Simulation summary

## a-InGaZnO (In:Ga:Zn = 1:4:1), O atom (bonded to 3 Ga and 1 Zn; to 3 Ga and 2 Zn without the defect; 3.64 Å from the defect) at an O vacancy holding one H (charge -1; as H on metal; the missing O was bonded to 1 In, 2 Ga and 1 Zn; nearest metals Ga at 1.7 Å, Zn at 2.1 Å, In at 2.3 Å, Ga at 2.6 Å and Ga at 3.4 Å)
LAK on r²SCAN geometries results
remark: such values missed their lab check; a learned potential made the glass; metals trap two of the electrons, and in HSE06 such forms are almost never as stable as charge +1; includes a lasting rearrangement of the glass
quadrupole coupling C_Q of ¹⁷O: 2.95 MHz

## α-cristobalite SiO2(101) with 4.9 single silanols per nm², band of the symmetric Ru-C stretch of CH bonded to two C and Ru (one mode per cell) at the reacting site before the step O-Ru(C5H5)* + HCOOH → O-Ru(O2CH)* + CpH (earlier: RuCp2 binds at O-H and loses Cp as CpH), 1.6 nm² cell
rev-vdW-DF2 results
remark: not checked against measurements; less sure, as it couples to atoms that were held
infrared intensity (per cell, field normal to the surface): 8.0 km/mol

## Sc(Me-amd)Cp2 adsorbed on Al/Sc-terminated Al3Sc(111) precovered with 6.9 H per nm², 2.03 nm² cell, Me-amd: N,N'-dimethylacetamidinate
rev-vdW-DF2 results
remark: the search may have missed a lower arrangement of the layer
shortest bond from adsorbate C to surface Sc: 2.68 Å
longest Sc-N bond length within the adsorbate: 2.18 Å
longest C-N bond length within the adsorbate: 1.44 Å
longest Sc-C bond length within the adsorbate: 2.59 Å
longest C-C bond length within the adsorbate: 1.50 Å

## gaseous CoCp(C2H4)2, name: (cyclopentadienyl)bis(ethylene)cobalt
G0W0@ωB97X-D3(BJ)//ωB97X-D3(BJ) results
remark: not checked against measurements
binding energy of occupied level 1 (counted from the highest, with levels of like energy grouped): 7.2 eV
binding energy of occupied level 2 (counted from the highest, with levels of like energy grouped): 7.2 eV
binding energy of occupied level 3 (counted from the highest, with levels of like energy grouped): 7.8 eV
binding energy of occupied level 4 (counted from the highest, with levels of like energy grouped): 8.2 eV
binding energy of occupied level 5 (counted from the highest, with levels of like energy grouped): 9.2 eV
binding energy of occupied level 6 (counted from the highest, with levels of like energy grouped): 9.3 eV

## NiSi2 (space group Fm-3m), Ir migration by the vacancy mechanism, on Ni's site, paired with a vacancy of Ni
RPBE on r²SCAN geometries results
remark: not checked against measurements
solute-vacancy binding energy (positive if they attract): 0.00 eV

## Mo segregant at the N-terminated Cu(111)/TiN(111) coincidence interface, Γ = 1/0.66 atoms/nm², 4:3 interface supercell, twisted by 30°, TiN lattice strained -2.4% and -2.4%
RPBE results
remark: not checked against measurements; an idealized interface, with no sites tried inside the TiN; the two sides sheared, so it depends on the coverage
segregation energy from a substitutional site in bulk Cu (negative if bound) (most stable site): -1.89 eV

## Si(110), with one H on each top Si atom, etch step (*Si)(*SiH)2Si(CH3) + H2O(g) → (*Si)(*SiH)Si(CH3)(OH) + *SiH2 (H2O breaking the Si-Si chain bond), 1.25 nm² cell
rev-vdW-DF2//r²SCAN+rVV10 results
remark: not checked against measurements
adsorption energy before reaction (negative if bound): -0.17 eV
reaction energy (from the separated reactants to the product): 0.73 eV

## sublimation Ag2(C10H19N2)2(s) → Ag2(C10H19N2)2(g) (C10H19N2 has SMILES CC(C)(C)N=C1CCC(C)(C)[N-]1), P21/c molecular crystal with 2 formula units in the primitive unit cell
r²SCAN+rVV10//rev-vdW-DF2 results
remark: the same calculation in rev-vdW-DF2 missed its lab check on differences between like compounds
sublimation enthalpy at 298 K: 166.7 kJ/mol

## amorphous Sc₂O₃ network, one He atom, at one cell's bottleneck, in a ring of 3 Sc and 3 O atoms, centred 1.82 Å from the nearest atom of the undisturbed glass, closest contact He to Sc 1.92 Å
r²SCAN+rVV10 results
remark: not checked against measurements; a learned potential made the glass
barrier to permeation (highest point of the easiest path through the glass, relative to the free gas): 1.68 eV
barrier to diffusion (highest point of the easiest path through the glass, relative to the lowest site): 1.44 eV
zero-point correction to the barrier to permeation: 0.10 eV

## amorphous CaMgSi2O6, one triplet O2 molecule
transition-state theory on rev-vdW-DF2 on r²SCAN+rVV10 geometries results
remark: not checked against measurements; a learned potential made the glass; the search can miss sites where the gas takes an electron or reacts; uncertain by an order of magnitude or more; a real film may be far more permeable; in some cells a lower path may be missing, or what the saddle joins is unconfirmed, or one of the path's saddles is unconfirmed, so the barrier may be too low, or the top is approximate, as no saddle converged
log10 of the permeability in mol/(m s Pa) (dilute gas, 25 °C, median over 5 cells): -44.6
log10 of the permeability in mol/(m s Pa) (dilute gas, 200 °C, median over 5 cells): -33.8
log10 of the permeability in mol/(m s Pa) (dilute gas, 400 °C, median over 5 cells): -28.3
log10 of the permeability in mol/(m s Pa) (dilute gas, 900 °C, median over 5 cells): -22.6

## amorphous oxide of In and Ga in the atomic ratio 2:1, Ga atom (bonded to 5 O at 1.87 to 2.12 Å), quenched sample no. 6, free of defects
r2SCAN results
remark: such values missed their lab check; a learned potential made the glass
quadrupole coupling C_Q of ⁷¹Ga: 25.0 MHz
field-gradient asymmetry η: 0.79

## an O vacancy near the interface of amorphous Al2O3 on monolayer WSe2, 2.5 Å into the amorphous Al2O3 from interface 2, at a site bonded to 3 Al
TASK results
remark: one site in one model; not converged with the cell's size; a lower structure may be missing; the same calculation in HSE06 missed its lab check
effective correlation energy U (charge +1): -0.89 eV

## a-InGaZnO (In:Ga:Zn = 1:3:2), O atom (bonded to 2 Ga and 1 Zn; 3.33 Å from the defect) at an O vacancy holding one H (charge -1; as H on metal; the missing O was bonded to 2 Ga and 1 Zn; nearest metals Ga at 1.5 Å, Ga at 1.7 Å, Zn at 2.3 Å, Ga at 3.2 Å and Ga at 3.3 Å)
r2SCAN results
remark: such values missed their lab check; a learned potential made the glass; metals trap two of the electrons, and in HSE06 such forms are almost never as stable as charge +1
quadrupole coupling C_Q of ¹⁷O: 4.42 MHz
field-gradient asymmetry η: 0.31

## the aqueous oxidation of the Si-H bond of Si(SiH3)2(OH)-H (a cluster model of silicon) by H2O2, 3 further explicit waters, etchant at 1 mol/L, multistep oxidation
ωB97M-V/SMD//B3LYP-D4 results
remark: this method missed its lab check
log10 of the Eyring rate per bond in s⁻¹ (25 °C, 1 mol/L of etchant): -9.4
log10 of the second-order Eyring rate constant per bond in L mol⁻¹ s⁻¹ (25 °C, dilute limit): -9.4

## atomic Ta on Al-terminated Al₃Ta(110) with 6.5 Al per nm² preadsorbed, slab area 1.4 × 10⁻¹⁴ cm² per cell
rev-vdW-DF2 results
remark: this method missed its lab check on clean surfaces; an adsorbed state may be short-lived
formation energy (against Ta(s)): 1.60 eV
change in adsorption energy from the clean surface (positive if weaker): -0.60 eV

## wurtzite ZnO(0001) film sandwiched between two Ta(110) electrodes under short-circuit boundary conditions, 8 cation planes, bcc Ta adopting the film's in-plane lattice, monodomain film
PBEsol on r²SCAN+rVV10 geometries results
remark: the same calculation in HSE06 missed its lab check; an electrode reconstructed; an interface reacted; a band edge is near the Fermi level in r2SCAN+rVV10, so carriers may spill into the film
electron barrier (interface that the polarization points away from): -1.06 eV
electron barrier (interface that the polarization points toward): -0.54 eV
hole barrier (interface that the polarization points away from): 1.76 eV
hole barrier (interface that the polarization points toward): 1.24 eV

## bilayer of GaSe-type GaInSe2 (Se-Ga-In-Se from the bottom) on SnSe2 in AbC AccA stacking, site letters run upward, cations lowercase and anions uppercase, layers constrained to equal in-plane lattice constants
optB86b-vdW results
remark: not checked against measurements
valence band maximum relative to the vacuum above: -6.069 eV
conduction band minimum relative to the vacuum above: -5.551 eV

## GaN(0001):NH₂(0.75 ML)+NH₃(0.25 ML) on top Ga atoms, recoil ejection of NH3 from the surface, T = 0 K, supercell area 1.05 nm², outward normal recoil of the whole NH₃ species, with its N atom 0.55 Å deeper than the topmost atom and 1 N–Ga bond to the surface
r²SCAN molecular dynamics results
remark: not checked against measurements; may be off, as the trajectory didn't conserve energy well
outward kinetic energy left to the NH3 once it has escaped (estimated after a recoil of 2.521 eV): 0.04 eV

## Si(001)–Si₄O₅N₂ interface, Si atom (bonded to 2 O at 1.60 to 1.75 Å and 2 N at 1.67 Å; 1.6 Å from the defect's centre; 1.0 Å into the amorphous Si4O5N2 from the interface) at an N vacancy (charge +1; 0.4 Å into the amorphous Si4O5N2 from the interface) in a stack
HSE06 ΔSCF results
remark: atoms' shifts narrowly missed their lab check; one small model of the interface; atoms move off their sites; the frozen core made Si's shifts 12% too large in test molecules
core-level Si 2p binding-energy shift (relative to the same atom without the defect): 1.46 eV

## ruthenium monosilicide (space group Pm3̄m), free-standing 2.27 nm thick (110) film, thickness of 11 atomic planes
PBEsol on rescaled r²SCAN geometries results
remark: this method missed its lab check on elements' work functions
work function: 5.03 eV

## V_O + F near the interface of a-Al₂O₃ on a-SiO₂, in the amorphous Al₂O₃, 2.1 Å away from interface 1
r2SCAN results
remark: one site in one model; includes a wider rearrangement of the stack; not checked against measurements
binding energy (positive if bound) relative to a free F atom (Fermi level at the CBM of amorphous Al2O3): 6.80 eV

## osmium (space group P6₃/mmc), V on Os's site at the I2 stacking fault on (0001)
r2SCAN results
remark: this method missed its lab check
change in the fault energy per 1% of sites (estimated for a dilute random solution): -4.0 mJ/m²

## β-Si3N4 (space group P63/m), interstitial Ir, charge +3, atom: Si with 4 N at 1.69 to 1.80 Å, 2.8 Å from the defect
PBEsol ΔSCF on r²SCAN geometries results
remark: such values missed their lab check; the frozen core may make Si's shifts 10 to 20% too large
core-level Si 2p binding-energy shift (relative to the perfect crystal): 1.75 eV

## Pd_6 on clean NiAl(110), lowest-energy structure found, unreacted with the surface
r²SCAN+rVV10 results
remark: this method missed its lab check; a larger cell may hold a lower, longer shape; this method wrongly makes the bulk metal magnetic
energy per atom relative to the bulk metal: 0.02 eV